monoclinic (P21/c) Hf0.5Zr0.5O2 with La on 6.25% of the cation sites and F on 3.12% of the anion sites, stress-free, one quasi-random Hf15Zr15La2O62F2 cell; r2SCAN+rVV10; mean Bader charge of La: 2.16 e; mean Bader charge of Hf: 2.72 e; mean Bader charge of Zr: 2.68 e; mean Bader charge of O: -1.35 e; mean Bader charge of F: -0.80 e
layer of Br adatoms on the (111) surface of Al₃Sc with mixed Al-Sc termination, 1.16 nm² cell; rev-vdW-DF2 (remark: lies above a mixture of thinner and denser layers in rev-vdW-DF2); work function (8.6 per nm²): 4.90 eV; mean Bader charge per adsorbate (8.6 per nm²): -0.70 e
beta-silicon nitride (space group P6₃/m, hexagonal), Si-site Mg (MgSi), neutral, 2 unpaired electrons, averaged over directions; HSE06 (partly with r2SCAN force constants) + T-matrix and Boltzmann transport (remark: the same calculation in r2SCAN missed its lab check; leaves out scattering by the defect's spin or reorientation; rough, as it's largely extrapolated to long waves; this method makes the pure crystal's conductivity far too high; the force constants are rough); lattice thermal conductivity at 300 K (1e21 defects/cm³): 24.4 W/(m K)
(O₂)_i in amorphous In–Ga–Zn–O (In:Ga:Zn = 5:1:6), at a site beside a void where it rests at charge 0 as a triplet O2 molecule, with O bonded to no metal, and O bonded to no metal; r2SCAN meta-GGA (remark: a learned potential made the glass; not checked against measurements, and a related check on crystals missed; one site in one model); transition level below conduction band (0/-1): 0.41 eV
low-density a-InGaZnO₄ model with ρ = 5.53 g·cm⁻³, In atom (bonded to 5 O; to 6 O without the defect; 2.50 Å from the defect) at an O vacancy (charge +2; the missing O was bonded to 2 In and 1 Ga; nearest metals In at 2.4 Å, In at 2.5 Å, Ga at 2.9 Å, Ga at 3.0 Å and Zn at 3.1 Å); LAK on r2SCAN geometries (remark: such values missed their lab check, which had only other elements; a learned potential made the glass); quadrupole coupling C_Q of ¹¹⁵In: 360 MHz
amorphous In-Ga-Zn oxide (In:Ga:Zn = 4:1:1), Ga atom (bonded to 4 O at 1.80 to 1.90 Å), defect-free, quenched sample 4; HSE06 on r2SCAN geometries (remark: such values missed their lab check; a learned potential made the glass); quadrupole coupling C_Q of ⁷¹Ga: -19.7 MHz
Si(NCO)4 adsorbed on bare Cu(111), coverage 1.14 per nm², intact; rev-vdW-DF2 (remark: the same calculation in r2SCAN+rVV10 missed its lab check); adsorption energy (negative if bound): -0.56 eV
SiH₃N(CH₃)₂ bound to the Si-terminated (210) face of TiSi (unit cell with b < c < a); optB88-vdW//rev-vdW-DF2 (remark: the same calculation in rev-vdW-DF2 missed its lab check on binding energies); harmonic free energy of adsorption at 10 Pa (200 °C): -0.14 eV; harmonic free energy of adsorption at 10 Pa (300 °C): 0.15 eV; harmonic free energy of adsorption at 10 Pa (400 °C): 0.45 eV
Al(Me-amd)(C2H5) adsorbed on Al/Ni-terminated NiAl(110), Me-amd: N,N'-dimethylacetamidinate; RPBE//rev-vdW-DF2 (remark: the same calculation in rev-vdW-DF2 missed its lab check); formation energy (against Al(s), CH4(g), NH3(g) and H2(g)): 5.71 eV
HZO (space group Pc, monoclinic), complex of Hf-site La and H at an interstitial site (La_Hf–Hᵢ), an ordered alloy, in its lowest form at each charge; r2SCAN meta-GGA (remark: not checked against measurements); lowest principal value of the elastic dipole (positive if it expands the crystal) (charge 0): 17.7 eV; middle principal value of the elastic dipole (positive if it expands the crystal) (charge 0): 21.4 eV; highest principal value of the elastic dipole (positive if it expands the crystal) (charge 0): 22.9 eV
Al on W's site in a stack of orthorhombic Hf0.5Zr0.5O2 between W(001) electrodes with 6.0 more O per nm², in the electrode's outer plane at interface 1, at a site bonded to 2 O + 6 W, 7.5×10¹³ per cm²; r2SCAN meta-GGA (remark: one site in one model; not checked against measurements); formation energy at the electrode's Fermi level (against fcc Al and bcc W): -1.31 eV
methylated a-SiO₂ representing SiOCH, with surface densities of 2.8 nm⁻² for Si-CH₃ and 1.4 nm⁻² for OH, diethyl disulfide adsorbed, 1.45 nm² cell; transition-state theory on ωB97M-V//r2SCAN+rVV10 (remark: not checked against measurements; one patch of a glass that a learned potential made; the slab may have a lower form); Arrhenius activation energy of molecular desorption (250 °C): 0.68 eV; log10 of the rate constant of molecular desorption in s⁻¹ (150 °C): 8.9; log10 of the rate constant of molecular desorption in s⁻¹ (250 °C): 10.5; log10 of the rate constant of molecular desorption in s⁻¹ (350 °C): 11.5; log10 of the rate constant of molecular desorption in s⁻¹ (450 °C): 12.3
dimerized Si(100)-(2×1) with one terminal Si-Cl bond per dimer atom, etch step (*Ge)2(*GeCl)SiCl + HCl(g) → (*Ge)(*GeCl)SiCl2 + *GeH (HCl breaking the Si-Ge back bond; Ge in place of three of the site's Si neighbours), 1.18 nm² cell; r2SCAN+rVV10 (remark: its k-points omit Γ, so the gap may be too wide); highest occupied level of the slab (before the step, relative to vacuum): -6.22 eV; lowest unoccupied level of the slab (before the step, relative to vacuum): -4.70 eV
In1 Ir1 Li2 (space group F4̄3m, cubic), r2SCAN structure; PBEsol + Boltzmann transport with a constant mean free path (remark: not checked against measurements); transverse orbital magnetoresistance Δρ/ρ (averaged over three axes, with field times mean free path at 100 T nm): 0.55 %; transverse orbital magnetoresistance Δρ/ρ (averaged over three axes, with field times mean free path at 1000 T nm): 20 %; longitudinal orbital magnetoresistance Δρ/ρ (averaged over three axes, with field times mean free path at 100 T nm): 0.24 %; longitudinal orbital magnetoresistance Δρ/ρ (averaged over three axes, with field times mean free path at 1000 T nm): 5.4 %
the aqueous cleavage of the Si-N bond of SiF3-NHSiH3 (a cluster model of silicon nitride) by water (helped by F⁻), 3 further explicit waters, etchant at 1 mol/L, associative path; ωB97M-V/SMD//B3LYP-D4 (remark: this method missed its lab check; the change with temperature is unreliable; another path, with a much lower barrier, may be taken instead; ωB97M-V's Si-N barriers are far below those from measured etch rates); Gibbs energy barrier at 80 °C (largest rise from the reactants or any minimum reached first): 73.1 kJ/mol; log10 of the Eyring rate per bond in s⁻¹ (80 °C, 1 mol/L of etchant): 2.1
aqueous-phase Si–C scission by H₃PO₄ in the Si(OH)₃-CH₂SiH₃ cluster model of SiC or SiCO, 3 further explicit waters, etchant at 1 mol/L, an alternative to the lowest path found, direct path with no adduct; PBE0-D3(BJ)/SMD//B3LYP-D4 (remark: this method missed its lab check); Gibbs energy barrier at 25 °C (largest rise from the reactants or any minimum reached first): 151.5 kJ/mol
clean strained Si(001)-(2×1), ε∥ = −1.5%, reaction Pb (adatom) + Si (top layer) → Pb (top layer) + Si (adatom) (incorporation of an adatom), 2.29 nm² cell; rev-vdW-DF2//r2SCAN+rVV10 (remark: not checked against measurements); incorporation energy (negative if favourable): 0.38 eV
amorphous multicomponent oxide with In, Ga and Zn cations in a mole ratio of 2:2:1, Ga atom (bonded to 4 O; 2.29 Å from the defect) at interstitial H (charge -1; as a hydroxyl; nearest metals Ga at 2.3 Å, In at 2.6 Å, In at 2.7 Å, Ga at 2.7 Å and In at 2.9 Å); r2SCAN meta-GGA (remark: such values missed their lab check; a learned potential made the glass; the structure isn't a minimum in HSE06; metals trap two of the electrons, and in HSE06 such forms are almost never as stable as charge +1); quadrupole coupling C_Q of ⁷¹Ga: -8.5 MHz; field-gradient asymmetry η: 0.86
A-lanthana, La-site Sr (SrLa), with the pure elements as reservoirs; HSE06 hybrid DFT (remark: a hybrid suits this metal reservoir poorly; not checked against measurements); formation energy with Fermi level in mid gap: 2.25 eV; most stable charge with Fermi level in mid gap: -1 e; formation energy with Fermi level at valence band top (charge +1): 2.85 eV; formation energy with Fermi level at valence band top (charge -1): 4.88 eV
pristine monoclinic HfO₂(001), etch step *Hf + *OH + HF(g) → *Hf-F + H2O(g) (HF turning OH into H2O; once the site has reacted with 1 HF), 1.06 nm² cell; RPBE//r2SCAN+rVV10 (remark: not checked against measurements; the surface is metastable, as it has a lower form); adsorption energy before reaction (negative if bound): -0.21 eV; reaction energy (from the separated reactants to the separated products): 0.80 eV; reaction energy (from the separated reactants to the separated products, at the best site found): -0.24 eV; reaction energy (from the separated reactants to the adsorbed products, before desorption): -0.25 eV
gaseous RhI4, name: rhodium tetraiodide; ωB97M-V//ωB97X-D3(BJ) (remark: not checked against measurements; unsure, as CCSD(T) disagrees; spin-contaminated); vertical ionization energy: 8.88 eV
organosilicate glass (SiCOH) with CH3/Si = 2/3 (Si₂₇C₁₈O₄₅H₅₄ model), one Cl2 molecule, at one cell's bottleneck, centred 1.57 Å from the nearest atom of the undisturbed glass, closest contact Cl to H 2.40 Å; r2SCAN+rVV10 (remark: not checked against measurements; the glass is a bond-switching model; for the intact gas, which may also react with the glass); barrier to permeation (highest point of the easiest path through the glass, relative to the free gas): 0.26 eV; barrier to diffusion (highest point of the easiest path through the glass, relative to the lowest site): 0.70 eV; zero-point correction to the barrier to permeation: 0.03 eV
B–F bond cleavage in [BF₃–F]⁻ via acid hydrolysis with aqueous H₃O⁺, 3 further explicit waters, etchant at 1 mol/L, direct path with no adduct; r2SCAN-D4/SMD//B3LYP-D4 (remark: this method missed its lab check); Gibbs energy barrier at 25 °C (largest rise from the reactants or any minimum reached first): 115.4 kJ/mol; log10 of the Eyring rate per bond in s⁻¹ (25 °C, 1 mol/L of etchant): -7.4
initially bare cubic TaN(100) with 7.8 N per nm² removed and 3 F put in place of each, 0.77 nm² cell; r2SCAN+rVV10 (remark: a rebuilt layer, which a real surface needn't reach; r2SCAN+rVV10's magnetism here may be an artefact; the slab may be too thin; the starting surface has a lower form); number of broken back bonds in the cell: 10